tetragonal Li₆O₂ClBr (P4/mmm, No. 123) by DFT (LDA) → E_f -2.0 eV per atom
tetragonal AlSc₂YN₄ (I4̄m2, No. 119) by DFT-PBEsol → E_f -1.7 eV per atom
cubic Ag₂Co (Fm3̄m, No. 225) by SevenNet-0 (machine-learned potential) → E_f 0.7 eV per atom
K5AgTe3 (P-62m) by PW91 → E_f -0.8 eV per atom